Computed values

Task: estimate the PBEsol result for Ba₂Au (Fd-3m).
Answer: E_f -0.48 eV/atom

Task: estimate the r²SCAN+D4 result for AlSiS₃ (P-31m).
Answer: E_f -0.98 eV/atom

Task: estimate the r2SCAN result for Ti₂TaMo₃ (P4mm).
Answer: E_f -0.10 eV/atom

Q: What does PET-OMat-S (machine-learned potential) give for Y₅CuTe₄ (I4/m)?
A: The E_f is -1.12 eV/atom.

Task: estimate the PBEsol result for CoNi₃Cu₂ (P4mm).
Answer: E_f 0.05 eV/atom

Task: estimate the HSE06 result for Zr₂Pt₂TeS₂Se₅ (Pm) (remark: doubtful: it includes the strain energy of another functional's geometry).
Answer: E_f -0.91 eV/atom

Q: What does HSE06 give for TiZr2Ga2 (P4/mbm)?
A: The E_f is -0.63 eV/atom.

Task: estimate the SevenNet-0+D3(BJ) (machine-learned potential) result for Y2Se3 (C2/c).
Answer: E_f -1.90 eV/atom

Q: What does PBEsol give for RbTlI2 (R-3m)?
A: The E_f is -1.19 eV/atom.

Task: estimate the HSE06 result for cotunnite HfO2 (Pnma).
Answer: E_f -3.51 eV/atom
In experiments on HfO2 (phase not stated), the formation enthalpy is -1110 kJ/mol, or -3.85 eV/atom.

Q: What does PET-MAD-S 1.6 (machine-learned potential) give for CaPtGa (P-6m2)?
A: The E_f is -0.94 eV/atom.

Q: What does HSE06 give for Cr₃B₂ (P4/mbm) (remark: doubtful: it includes the strain energy of another functional's geometry)?
A: The E_f is 0.15 eV/atom.

Task: estimate the r2SCAN result for Ni₂Cu₃Al₃ (P-62m).
Answer: E_f -0.36 eV/atom

Task: estimate the PBEsol result for Cs₃AgF₄ (Immm).
Answer: E_f -2.21 eV/atom

Task: estimate the PET-OMAD-S+D3(BJ) (machine-learned potential) result for MgCd₂Zn₃Se₆ (Cm).
Answer: E_f -0.64 eV/atom

Q: What does LDA give for thortveitite-type Sc2Ge2O7 (C2/m) (remark: doubtful: it includes the strain energy of another functional's geometry)?
A: The E_f is -2.86 eV/atom.